rutile molybdenum(IV) oxide was studied in rVV10, where its calculated band gap equals 0.00 eV.
Neutral Pt on the Se site (Pt_Se) in 1T-platinum(IV) selenide (under +2.4% of biaxial strain in the (0001) plane, 27-atom cell, Se-rich) was studied in PET-OMAD-S (machine-learned potential) (remark: doubtful: it includes the strain energy of another functional's geometry), where its formation energy equals 2.82 eV.
AlGa2In2As5 (Cm) was studied in DFT-LDA, where its formation energy equals -0.29 eV/atom.
ordered Rb0.5K0.5Cl(110) (P4/mmm) (9.4 Å film) was studied in DFT-LDA, where its ionization energy equals 6.28 eV.